| Formula | Symmetry | System | Theory | Remark | Result |
|---|---|---|---|---|---|
| wurtzite GaN | - | B_Ga-As_N pair, charge 0, atom: B with 3 N at 1.63 to 1.65 Å and 1 As at 2.02 Å, part of the defect | r2SCAN ΔSCF | such values missed their lab check, which had only other elements | core-level B 1s binding-energy shift (relative to B on Ga's site at charge 0) -0.79 eV; initial-state part of the B 1s shift (relative to B on Ga's site at charge 0) -0.49 eV; final-state (screening) part of the B 1s shift (relative to B on Ga's site at charge 0) -0.30 eV |
| 2H-MoS₂ | - | Vac_Mo, net magnetization 0 μB (q = 0), 1 μB (q = -1) | DD-r2SCAN | the spin is unsure; may be a broken-symmetry spin state; such values missed their lab check | vertical emission energy if radiative (electron capture at charge 0) 1.17 eV; vertical photoionization energy (electron release from charge -1) 1.21 eV; vertical emission energy if radiative (hole capture at charge -1) 0.16 eV; vertical photoionization energy (hole release from charge 0) 0.20 eV |
| reaction H2* → 2 H* on Ru(0001) precovered with 0.6 cymene per nm² | - | 1.59 nm² cell, cymene: p-cymene | r2SCAN+rVV10//rev-vdW-DF2 | not checked against measurements | reaction energy (each species adsorbed separately) -0.67 eV |
| gaseous GaCp | - | - | PBE0-D3(BJ) | - | Ga-C distance (centre to ligand) 2.418 Å; intrinsic atomic orbital charge on the central Ga 0.26 e; Bader charge on the central Ga 0.50 e |
| gaseous IrOF | - | name: fluorooxoiridium | binary-encounter-Bethe (BEB) theory on Hartree-Fock orbitals with an ωB97M-V threshold | not checked against measurements; Hartree-Fock's electronic state may differ from DFT's | peak total electron-impact ionization cross section 6.72 Å²; electron energy at the peak of the ionization cross section 96 eV |
| OsF₄⁺ formation from gas-phase OsF₅ (e⁻ + OsF₅ → OsF₄⁺ + F + 2e⁻) | - | - | r2SCAN-D4//ωB97X-D3(BJ) | not checked against measurements; a ground state's spin is unsure | thermochemical threshold energy at 0 K 14.25 eV |
| aqueous equilibrium [CoCl5(H2O)]²⁻ ⇌ [CoCl5(OH)]³⁻ + H⁺ | - | - | ωB97M-V/SMD//B3LYP-D4 with 12 explicit outer waters | this method missed its lab check; the method's mean absolute error on like measurements is 1.6 log units; a species may have a lower form; a closed shell was kept, though an open one is lower; a species often fell apart among outer waters | pKa at 25 °C 8.7; standard Gibbs energy of reaction at 25 °C 49.7 kJ/mol |
| isolated Ru adatom on W(110) with 25% Ta in the top layer | - | - | r2SCAN+rVV10 | the added element's arrangement is assumed | distance to the nearest W atom (at its lowest site) 2.41 Å; height above the clean surface's outermost atom (at its lowest site) 1.71 Å; Bader charge (at its lowest site) -0.71 e; magnitude of its Hirshfeld spin moment (at its lowest site) 0.00 μB |
| fluorinated α-Al₂O₃(0001) with 10.2 F/nm² | - | reaction Al(HCOO)3* → Al vacancy + Al(HCOO)3(g) at a top Al atom (originally bonded to 3 F and 3 O), reconstructed surface, 1.37 nm² cell | RPBE//r2SCAN+rVV10 | not checked against measurements; the starting site has a lower form; the surface has many rebuilt forms, and lower ones may exist | desorption energy of the etch product 2.54 eV |
| V_O + 2 H near the a-Al₂O₃/a-InGaZn₄O₇ interface | - | 0.2 Å deep in a-Al₂O₃, measured from interface 1 | HSE06 | one site in one model; a nearby site is lower; a lower state of another sort isn't counted; a lower structure may be missing; the passivant doesn't stay bonded at the defect; not checked against measurements | binding energy (positive if bound) relative to 2 separate atoms of interstitial H 6.9 Å into the amorphous InGaZn4O7 (Fermi level at the VBM of amorphous InGaZn4O7) -2.26 eV; binding energy (positive if bound) relative to 2 separate atoms of interstitial H 6.9 Å into the amorphous InGaZn4O7 (Fermi level at mid-gap of amorphous InGaZn4O7) -2.26 eV |
| a-TiO₂ (4.1 OH/nm²) | - | reaction Ru(C6H6)(chd) → Ru(C6H6)* + chd (Ru(C6H6)(chd) = (benzene)(1,3-cyclohexadiene)ruthenium), 1.46 nm² slab cell, gas phase at 10 Pa | transition-state theory on optB88-vdW//r2SCAN+rVV10 | r2SCAN+rVV10 missed its lab check on sticking probabilities; a higher saddle may lie on the way; a lower path may exist; an upper limit; its electronic state is in doubt; one patch of a glass that a learned potential made; other bonds change too; with estimated vibrations | log10 of the net rate per site in s⁻¹, ignoring competing reactions (150 °C) -14.8; log10 of the net rate per site in s⁻¹, ignoring competing reactions (250 °C) -11.2; log10 of the net rate per site in s⁻¹, ignoring competing reactions (350 °C) -9.1; log10 of the net rate per site in s⁻¹, ignoring competing reactions (450 °C) -7.5 |
| polar o-Hf₀.₅Zr₀.₅O₂ with 6.25% of the cations replaced by La and 1.56% of the O sites left vacant as compensation | - | epitaxially strained to the (001) plane of the polar phase at -2% biaxial strain, in its own lowest-energy orientation, single Hf₁₅Zr₁₅La₂O₆₃ SQS | GGA-PBEsol | not checked against measurements | energy relative to the polar Pca21 film -22.2 meV per formula unit |
| slab model of the orthorhombic Pca21 HfO₂ (100) surface (free-standing, 6 cation layers) | - | pristine surfaces, 2×1 in-plane supercell, bulk polarization along c | r2SCAN+rVV10 | not checked against measurements | mean bond length of O bound to 2 cations (at the surface) 2.01 Å; mean Bader charge of O bound to 2 cations (at the surface) -1.27 e; mean bond length of O bound to 3 cations (at the surface) 2.07 Å; mean Bader charge of O bound to 3 cations (at the surface) -1.30 e; mean bond length of O bound to 4 cations (at the surface) 2.22 Å; mean Bader charge of O bound to 4 cations (at the surface) -1.34 e |
| wurtzite AlN with Zn on 16.7% of the cation sites and Si on 16.7% of the cation sites | - | (0001) film at +1% biaxial strain, one quasi-random Al32Zn8Si8N48 cell | GGA-PBEsol | the same calculation in r2SCAN+rVV10 missed its lab check | electromechanical coupling kt² 6.2 % |
| an isolated pair of neutral Mg and La atoms | - | lowest electronic state found, classical scattering by the repulsive part of the potential, by centre-of-mass energy | scalar-relativistic MP2 | not checked against measurements; less sure, as one determinant describes the pair poorly | momentum-transfer cross section (at 100 eV) 4.36 Å²; momentum-transfer cross section (at 300 eV) 2.37 Å²; momentum-transfer cross section (at 1000 eV) 1.18 Å²; momentum-transfer cross section (at 3000 eV) 0.557 Å² |
| transition state for diffusion of N into the Al-terminated θ-CuAl2(001) surface | - | the most weakly bound atom of an adsorbed layer of 5.5 N atoms/nm² (4 per cell), with the others left on the surface, between its most stable site up to 2.15 Å deep and that 2.15 to 4.3 Å deep | rev-vdW-DF2 | - | height of N above the clean surface's top atoms -1.71 Å; distance from N to the nearest Al 1.84 Å; distance from N to the nearest other N of the layer 3.00 Å; Bader charge of N -2.41 e |
| Ru₂Si | Pnma | ruthenium–silicon divacancy | r²SCAN | not checked against measurements; its lowest form is 2 × Ru vacancy plus Ru on Si's site; a lower path may exist; uses lower magnetic states in which it wasn't relaxed | migration volume (along c) 0.4 Å³; Vineyard attempt frequency (along c) 450 THz; magnitude of the saddle's imaginary frequency (along c) 3.9 THz |
| Cs + W system (two neutral atoms in free space) | - | lowest state found, φ defined by V(r) = (Z_1Z_2e²/4πε_0r)φ(r) | scalar-relativistic r2SCAN | not checked against measurements; lacks spin-orbit coupling, which matters here | screening function (2 Å apart) 0.000188; screening function (2.2 Å apart) 8.01e-05; screening function (2.4 Å apart) 2.33e-05; screening function (2.6 Å apart) -1.04e-05; screening function (2.8 Å apart) -3.25e-05 |
| α-cristobalite SiO2(101) with 4.9 single silanols per nm² | - | ordered monolayer of the aminosilane C16H37NSi (O-H* + R-SiMe2(NMe2) → O-SiMe2R* + HNMe2, R = dodecyl), 2.45 molecules per nm², 2 per cell | optB88-vdW on rev-vdW-DF2 geometries | this kind of calculation missed its lab check; such changes were mostly too negative | change in work function on coating (the step in the vacuum level, with no band bending) -0.63 eV |
| wz-AlN:Zn,Ta with 8.33% Zn and 4.17% Ta as percentages of all cation sites | - | fully relaxed, single Al₄₂Zn₄Ta₂N₄₈ SQS | LDA | the same calculation in r2SCAN+rVV10 missed its lab check | optical permittivity perpendicular to c 4.82; optical permittivity along c 5.05 |
| clean Cu(111) | - | reaction [C5H7O2]* + HfI4 → I* + [C5H7O2]HfI3* at a full inhibitor layer of acetylacetone (enol) (bound by Hacac → C5H7O2* + ½ H2; 2.7 per nm²), simulation cell cross-section 1.48 nm² | optB88-vdW//r2SCAN+rVV10 | not checked against measurements; from a constrained structure, not a true saddle; the top may be a constrained point on the way into the layer | transition-state energy (relative to the separated reactants) -0.35 eV |
| gaseous CMe | - | name: methylcarbon | ωB97M-V//ωB97X-D3(BJ) | - | C 2p share of the extra electron's orbital in the relaxed anion 89 %; H 1s share of the extra electron's orbital in the relaxed anion 10 %; root-mean-square radius of the extra electron's orbital in the relaxed anion 1.5 Å |
| Sc₄Rh₇Ge₆ | Im3̄m | r2SCAN lattice parameters and atomic positions | HSE06 + Boltzmann transport with a constant mean free path | the same calculation in r2SCAN missed its lab check | ordinary weak-field Hall coefficient at 295 K (negative if electron-like) 3.42 ×10⁻¹⁰ m³/C |
| amorphous Si₃₆N₂₂C₂₈H₅₄ (SiCN:H, [H] = 39 at.%) | - | one Ar atom, at the bottleneck in one periodic cell, closest contact 2.21 Å between Ar of the gas and H of the glass, opening centred 2.05 Å from the nearest atom of the undisturbed structure | PBE0-D3(BJ) on r2SCAN+rVV10 geometries | not checked against measurements; the glass is a bond-switching model | barrier to permeation (highest point of the easiest path through the glass, relative to the free gas) 0.58 eV; barrier to diffusion (highest point of the easiest path through the glass, relative to the lowest site) 0.70 eV |
| orthorhombic Pca2_1 Hf₀.₅Zr₀.₅O₂ with La and Ti on 6.25% and 3.12% of the cation sites and compensating V_O on 1.56% of the O sites | - | fully relaxed, single Zr₁₅Hf₁₄La₂TiO₆₃ SQS | r²SCAN | not checked against measurements | calculated band gap (counting any defect levels) 3.39 eV |
| Al(N(CH3)2)(CH3) adsorbed on Mo(110) | - | - | optB88-vdW//rev-vdW-DF2 | the same calculation in rev-vdW-DF2 missed its lab check | formation energy (against Al(s), CH4(g), NH3(g) and H2(g)) -0.06 eV |
| a free-standing (11-20) film of 5 cation layers cut from hexagonal (P-3m1) La2O3 | - | indexed on a 3.9 × 3.9 × 6.1 Å cell, bare | one-shot HSE06 on r2SCAN+rVV10 orbitals and geometries | this method missed its lab check; the k-mesh can miss a band edge | ionisation energy (from the bulk band edge, mean of both faces) 5.10 eV |
| PF₃ adsorbed on IrSi(011) with Si termination (axes b < a < c) | - | cell cross-section 1.57 nm^2 | RPBE//rev-vdW-DF2 | not checked against measurements | mean adsorption energy per adsorbate (negative if bound) (4.4 per nm²) -0.45 eV; mean adsorption energy per adsorbate (negative if bound) (5.1 per nm²) -0.35 eV |
| wurtzite GaN with Ca on 16.7% of the cation sites and Si on 16.7% of the cation sites | - | stress-free, one quasi-random Ga32Ca8Si8N48 cell | r2SCAN+rVV10 | the same calculation in HSE06 missed its lab check | calculated band gap (counting any defect levels) 1.79 eV |
| bixbyite In₂O₃ | - | Sr_In, In position of site symmetry S₆, defect charge -1 | r²SCAN | - | distance from Sr to O (the 6 nearest O) 2.42 Å; stretching force constant between Sr and O (the 6 nearest O) 3.6 eV/Å² |
| 4H-SiC (112̄0) surface with the remaining sites H-covered | - | reaction PH3(g) → PH2* + H* (dissociative adsorption; PH2 goes to the Si atom and H to the C atom) at two bonded surface atoms (bare Si and bare C), periodic surface cell, 1.07 nm² | transition-state theory on HSE06-D3(BJ)//r2SCAN+rVV10 | r2SCAN+rVV10 missed its lab check on barriers | log10 of the rate of crossing the barrier in s⁻¹ (from the gas at 1 Torr, per free site, 1100 °C) 4.4; log10 of the rate of crossing the barrier in s⁻¹ (from the gas at 1 Torr, per free site, 1350 °C) 4.3; log10 of the rate of crossing the barrier in s⁻¹ (from the gas at 1 Torr, per free site, 1600 °C) 4.2; log10 of the rate constant of crossing the barrier in s⁻¹ (from the adsorbed state, 1100 °C) 11.3; log10 of the rate constant of crossing the barrier in s⁻¹ (from the adsorbed state, 1350 °C) 11.6; log10 of the rate constant of crossing the barrier in s⁻¹ (from the adsorbed state, 1600 °C) 11.8 |
| substitutional P on the Al site at the Σ3 (111)[11̄0] symmetric tilt grain boundary of CsCl-type NiAl | - | solute coverage of one atom per 0.57 nm² | GGA-PBEsol | not checked against measurements | segregation energy from a substitutional site in bulk NiAl (negative if bound) (most stable site) -0.52 eV |